1. orthorhombic SrVNO₂ [Ima2]: DD-RSH-CAM+SOC calculated band gap 3.63 eV
2. tetragonal Ta₄Mo₃ [I4/mmm]: HSE06 hybrid DFT calculated band gap 0.00 eV
3. hexagonal Ru₂Ir [P6₃/mmc]: DFT (PBEsol) calculated band gap 0.00 eV
4. LiIrIn2 [Fm-3m]: DFT-LDA calculated band gap 0.00 eV
5. InGaOSe2 [Cc]: HSE06 hybrid DFT calculated band gap 2.38 eV
6. orthorhombic RhCu₅ [Cmmm], +5.4% shear, axes [100] and [001]: r2SCAN meta-GGA calculated band gap 0.00 eV
7. monoclinic LaLuY₂O₆ [Pm]: DD-RSH-CAM calculated band gap 6.66 eV
8. monoclinic Ga₂Sb₂SeSTe₄ [P2/m]: rVV10 calculated band gap 0.00 eV
9. Y2ScInN4 [Cmmm]: TASK calculated band gap 1.81 eV
10. α-CdP₂: HSE06 hybrid DFT calculated band gap 2.11 eV [experiment: CdP2 (phase not stated): band gap = 2.02 eV]
11. anatase HfO₂ [I4₁/amd], 3 GPa: optB88-vdW calculated band gap 4.31 eV [experiment: HfO2 (monoclinic, P21/c) at ambient pressure: band gap = 5.7 eV]
12. InAl3Sb4 [P3m1], +2% biaxial strain in the (11-20) plane: HSE06 hybrid DFT calculated band gap 1.10 eV
13. orthorhombic LiSc₂In [Cmcm]: HSEsol calculated band gap 0.00 eV
14. monoclinic NiPSe₃ [C2/m], (001) biaxial strain, ε_∥ = +3.6%, ε_⊥ = 0: HSE06 hybrid DFT (remark: not the ground state) calculated band gap 1.67 eV [experiment: unstrained NiPSe3 (C2/m): optical gap = 1.2 eV]
15. tetragonal GePb₄C₄Sn [I4̄]: LAK calculated band gap 0.00 eV
16. monoclinic Ca₂SiSe₅ [Cm]: HSE06 hybrid DFT calculated band gap 1.45 eV